When Zn on Si's site next to Zn on Si's site in diamond cubic Si (Fd-3m) (charge -1, spin 1/2, about C2h symmetry, nucleus: Si with 4 Si at 2.33 to 2.36 Å, 2.33 Å from the atom with the most spin, mean of 4 alike) is calculated with DD-PBE0 on HSE06 geometries (remark: probably depends on the cell's size; the isotropic part lacks core polarization), the Si-29 contact hyperfine constant is 2.51 MHz and the ²⁹Si anisotropic HFCC A_aniso (A∥ = A_iso + 2A_aniso) is -0.80 MHz.